Calculated properties

K2HfF6 (space group C2/c), (001) surface | r²SCAN+rVV10 | surface formation energy 0.54 J/m²